| crystal | symmetry | method | result |
|---|---|---|---|
| Nb4Co4Si7 | I4/mmm | r2SCAN | rms displacement of Nb along c at 298 K 0.056 angstrom; u_rms,⊥c(Nb, 298 K) 0.054 angstrom; rms displacement of Co along c at 298 K 0.051 angstrom; u_rms,⊥c(Co, 298 K) 0.062 angstrom; rms displacement of Si along c at 298 K 0.070 angstrom; u_rms,⊥c(Si, 298 K) 0.060 angstrom |
| Ti4SiN3 | P6_3/mmc | r2SCAN | rms displacement of Ti along c at 298 K 0.058 angstrom; u_rms,⊥c(Ti, 298 K) 0.057 angstrom; rms displacement of Si along c at 298 K 0.054 angstrom; u_rms,⊥c(Si, 298 K) 0.108 angstrom; rms displacement of N along c at 298 K 0.060 angstrom; u_rms,⊥c(N, 298 K) 0.058 angstrom |
| wurtzite CdTe | - | r²SCAN+rVV10 | rms displacement of Cd along c at 298 K 0.157 angstrom; u_rms,⊥c(Cd, 298 K) 0.160 angstrom; rms displacement of Te along c at 298 K 0.133 angstrom; u_rms,⊥c(Te, 298 K) 0.138 angstrom |
| Ca2GaRhO5 | Cmc2_1 | r2SCAN | root mean square displacement (RMSD) of Ca along the crystallographic a axis at 298 K 0.076 angstrom; RMS atomic displacement (Ca, b axis, 298 K) 0.073 angstrom; rms displacement of Ca along c at 298 K 0.093 angstrom; root mean square displacement (RMSD) of Ga along the crystallographic a axis at 298 K 0.061 angstrom; RMS atomic displacement (Ga, b axis, 298 K) 0.074 angstrom; rms displacement of Ga along c at 298 K 0.074 angstrom |
| BaMnB2O5 | P21/c | r²SCAN+U | root mean square displacement (RMSD) of B along the crystallographic a axis at 298 K 0.086 angstrom; RMS atomic displacement (B, b axis, 298 K) 0.080 angstrom; rms displacement of B along c at 298 K 0.094 angstrom; root mean square displacement (RMSD) of O along the crystallographic a axis at 298 K 0.102 angstrom; RMS atomic displacement (O, b axis, 298 K) 0.092 angstrom; rms displacement of O along c at 298 K 0.111 angstrom |
| Ca2Ag3RuO6 | C2/m | r2SCAN | root mean square displacement (RMSD) of Ru along the crystallographic a axis at 298 K 0.068 angstrom; RMS atomic displacement (Ru, b axis, 298 K) 0.070 angstrom; rms displacement of Ru along c at 298 K 0.068 angstrom; root mean square displacement (RMSD) of O along the crystallographic a axis at 298 K 0.093 angstrom; RMS atomic displacement (O, b axis, 298 K) 0.093 angstrom; rms displacement of O along c at 298 K 0.084 angstrom |
| Rh2Al5 | P6_3/mmc | r2SCAN | rms displacement of Rh along c at 298 K 0.060 angstrom; u_rms,⊥c(Rh, 298 K) 0.063 angstrom; rms displacement of Al along c at 298 K 0.088 angstrom; u_rms,⊥c(Al, 298 K) 0.079 angstrom |
| SrSnSiO5 | C2/c | r2SCAN | root mean square displacement (RMSD) of Si along the crystallographic a axis at 298 K 0.061 angstrom; RMS atomic displacement (Si, b axis, 298 K) 0.061 angstrom; rms displacement of Si along c at 298 K 0.070 angstrom; root mean square displacement (RMSD) of O along the crystallographic a axis at 298 K 0.092 angstrom; RMS atomic displacement (O, b axis, 298 K) 0.078 angstrom; rms displacement of O along c at 298 K 0.090 angstrom |
| NiCoP4O12 | C2/c | r²SCAN+U | root mean square displacement (RMSD) of P along the crystallographic a axis at 298 K 0.074 angstrom; RMS atomic displacement (P, b axis, 298 K) 0.071 angstrom; rms displacement of P along c at 298 K 0.078 angstrom; root mean square displacement (RMSD) of O along the crystallographic a axis at 298 K 0.100 angstrom; RMS atomic displacement (O, b axis, 298 K) 0.105 angstrom; rms displacement of O along c at 298 K 0.101 angstrom |
| EuPtGe3 | I4mm | r2SCAN | rms displacement of Eu along c at 298 K 0.096 angstrom; u_rms,⊥c(Eu, 298 K) 0.102 angstrom; rms displacement of Pt along c at 298 K 0.078 angstrom; u_rms,⊥c(Pt, 298 K) 0.081 angstrom; rms displacement of Ge along c at 298 K 0.087 angstrom; u_rms,⊥c(Ge, 298 K) 0.094 angstrom |
| Ba3ScIrO6 | R-3c | r2SCAN | rms displacement of O along c at 298 K 0.079 angstrom; u_rms,⊥c(O, 298 K) 0.085 angstrom |
| SrGa2Se4 | Cccm | r²SCAN+rVV10 | root mean square displacement (RMSD) of Se along the crystallographic a axis at 298 K 0.101 angstrom; RMS atomic displacement (Se, b axis, 298 K) 0.109 angstrom; rms displacement of Se along c at 298 K 0.107 angstrom |
| orthorhombic LuFeO3 | Pnma | r²SCAN+U | root mean square displacement (RMSD) of Lu along the crystallographic a axis at 298 K 0.060 angstrom; RMS atomic displacement (Lu, b axis, 298 K) 0.076 angstrom; rms displacement of Lu along c at 298 K 0.068 angstrom; root mean square displacement (RMSD) of Fe along the crystallographic a axis at 298 K 0.063 angstrom; RMS atomic displacement (Fe, b axis, 298 K) 0.063 angstrom; rms displacement of Fe along c at 298 K 0.063 angstrom |
| wollastonite (CaSiO3) | P-1 | r2SCAN | root mean square displacement (RMSD) of O along the crystallographic a axis at 298 K 0.096 angstrom; RMS atomic displacement (O, b axis, 298 K) 0.089 angstrom; rms displacement of O along c at 298 K 0.091 angstrom |
| hexagonal CoSe | - | r2SCAN | rms displacement of Co along c at 298 K 0.096 angstrom; u_rms,⊥c(Co, 298 K) 0.087 angstrom; rms displacement of Se along c at 298 K 0.097 angstrom; u_rms,⊥c(Se, 298 K) 0.082 angstrom |
| Mn6SbO12 | R-3 | r²SCAN+U | rms displacement of Mn along c at 298 K 0.078 angstrom; u_rms,⊥c(Mn, 298 K) 0.068 angstrom; rms displacement of Sb along c at 298 K 0.066 angstrom; u_rms,⊥c(Sb, 298 K) 0.057 angstrom; rms displacement of O along c at 298 K 0.088 angstrom; u_rms,⊥c(O, 298 K) 0.084 angstrom |
| BaCuO2 | Cmcm | r2SCAN | root mean square displacement (RMSD) of O along the crystallographic a axis at 298 K 0.090 angstrom; RMS atomic displacement (O, b axis, 298 K) 0.099 angstrom; rms displacement of O along c at 298 K 0.109 angstrom |
| Ag3Ga2AlSe6 | I-4 | r2SCAN | rms displacement of Se along c at 298 K 0.134 angstrom; u_rms,⊥c(Se, 298 K) 0.117 angstrom |
| K2Li(NH2)3 | P4_2/m | r2SCAN | rms displacement of K along c at 298 K 0.165 angstrom; u_rms,⊥c(K, 298 K) 0.153 angstrom; rms displacement of Li along c at 298 K 0.157 angstrom; u_rms,⊥c(Li, 298 K) 0.147 angstrom; rms displacement of N along c at 298 K 0.160 angstrom; u_rms,⊥c(N, 298 K) 0.156 angstrom |
| La2H4S | R-3m | r2SCAN | rms displacement of La along c at 298 K 0.076 angstrom; u_rms,⊥c(La, 298 K) 0.069 angstrom; rms displacement of H along c at 298 K 0.178 angstrom; u_rms,⊥c(H, 298 K) 0.149 angstrom; rms displacement of S along c at 298 K 0.080 angstrom; u_rms,⊥c(S, 298 K) 0.088 angstrom |
| ZnAlON | Pca2_1 | r2SCAN | root mean square displacement (RMSD) of Zn along the crystallographic a axis at 298 K 0.089 angstrom; RMS atomic displacement (Zn, b axis, 298 K) 0.098 angstrom; rms displacement of Zn along c at 298 K 0.085 angstrom; root mean square displacement (RMSD) of Al along the crystallographic a axis at 298 K 0.064 angstrom; RMS atomic displacement (Al, b axis, 298 K) 0.069 angstrom; rms displacement of Al along c at 298 K 0.063 angstrom |
| CrB-type VB | - | r2SCAN | root mean square displacement (RMSD) of V along the crystallographic a axis at 298 K 0.046 angstrom; RMS atomic displacement (V, b axis, 298 K) 0.044 angstrom; rms displacement of V along c at 298 K 0.044 angstrom; root mean square displacement (RMSD) of B along the crystallographic a axis at 298 K 0.058 angstrom; RMS atomic displacement (B, b axis, 298 K) 0.059 angstrom; rms displacement of B along c at 298 K 0.054 angstrom |
| CrSnO4 | P2_1/c | r²SCAN+U | root mean square displacement (RMSD) of O along the crystallographic a axis at 298 K 0.073 angstrom; RMS atomic displacement (O, b axis, 298 K) 0.073 angstrom; rms displacement of O along c at 298 K 0.071 angstrom |
| BaVAs2O8 | P2_1/c | r²SCAN+U | root mean square displacement (RMSD) of As along the crystallographic a axis at 298 K 0.087 angstrom; RMS atomic displacement (As, b axis, 298 K) 0.085 angstrom; rms displacement of As along c at 298 K 0.082 angstrom; root mean square displacement (RMSD) of O along the crystallographic a axis at 298 K 0.116 angstrom; RMS atomic displacement (O, b axis, 298 K) 0.117 angstrom; rms displacement of O along c at 298 K 0.119 angstrom |